With LDA, we obtain for InAl<sub>4</sub>P<sub>2</sub>As<sub>3</sub> in #44 (cell parameters taken from InGa<sub>4</sub>P<sub>2</sub>As<sub>3</sub>) a hole effective mass (harmonic mean over directions) of 0.369 m₀.

Calculations on C<sub>6</sub>H<sub>14</sub>S<sub>5</sub> in #5 (at p = 3 GPa) with LDA yield a hole effective mass (harmonic mean over directions) of 1.389 m₀.

With HSE06, we obtain for Cu<sub>2</sub>GaVS<sub>4</sub> in #82 a hole effective mass (harmonic mean over directions) of 1.084 m₀ and a largest local spin magnetic moment μ<sub>spin</sub> of 1.912 μB.

Calculations on SiO<sub>2</sub> in #182 (uniaxially strained by -1% along [1-100]) with TM (remark: doubtful) yield a hole effective mass (harmonic mean over directions) of 1.663 m₀.

With r2SCAN+rVV10, we obtain for Sr<sub>2</sub>Pb<sub>4</sub>O<sub>4</sub>BrCl<sub>3</sub> in #1 (biaxially strained by -2% in the (001) plane) a hole effective mass (harmonic mean over directions) of 2.219 m₀, a ΔE vs. the undeformed cell of 3.867 meV per atom and an avg. in-plane stress (+ = tension) of -1.174 GPa.

Calculations on Pb<sub>4</sub>CdSeTe<sub>4</sub> in #139 with SCAN yield a hole effective mass (harmonic mean over directions) of 0.132 m₀ and a median photon energy of the optical transitions of 2.150 eV.

With r2SCAN, we obtain for Yb2O2Te in P-3m1 (at 3 GPa) (remark: 4f levels left out) a hole effective mass (harmonic mean over directions) of 0.344 m₀, a shear modulus (VRH average) of 73.35 GPa, a VRH Young's modulus of 184.8 GPa, an elastic stiffness constant C<sub>11</sub> of 210.7 GPa and an elastic stiffness constant C<sub>12</sub> of 86.55 GPa.

Calculations on YCuSTe in #166 with rev-vdW-DF2 yield a hole effective mass (harmonic mean over directions) of 0.210 m₀.

Calculations on Zn<sub>3</sub>GeS<sub>4</sub> in #25 with r2SCAN+rVV10 yield a hole effective mass (harmonic mean over directions) of 0.774 m₀.

With PBEsol, we obtain for Ag2Sc2Te3Se in Pc (remark: doubtful: two programs disagree under PBEsol) a hole effective mass (harmonic mean over directions) of 1.657 m₀.

With r2SCAN, we obtain for Sr<sub>3</sub>V<sub>2</sub>O<sub>8</sub> in #166 (biaxially strained by +3% in the (0001) plane) (remark: doubtful) a hole effective mass (harmonic mean over directions) of 2.297 m₀.

Calculations on SbSeI in #186 with MS1 yield a hole effective mass (harmonic mean over directions) of 1.039 m₀.

With PBEsol, we obtain for Ca<sub>2</sub>AsN<sub>3</sub> in #36 a hole effective mass (harmonic mean over directions) of 2.606 m₀.

With PBEsol, we obtain for AgAlSe<sub>2</sub> in #33 (cell parameters taken from AgAlS<sub>2</sub>) (remark: doubtful: a control may not isolate what it is meant to, or may not be quite as described) a hole effective mass (harmonic mean over directions) of 0.664 m₀.

Calculations on C<sub>8</sub>H<sub>32</sub>N<sub>4</sub>O<sub>16</sub>P<sub>4</sub> in #82 (at p = 1 GPa) with rVV10 (remark: doubtful: two programs disagree under rVV10) yield a hole effective mass (harmonic mean over directions) of 8.930 m₀.

With rVV10, we obtain for C<sub>3</sub>H<sub>2</sub>F<sub>6</sub>O<sub>4</sub>S<sub>2</sub> in #4 (at p = 4 GPa) (remark: doubtful) a hole effective mass (harmonic mean over directions) of 6.702 m₀.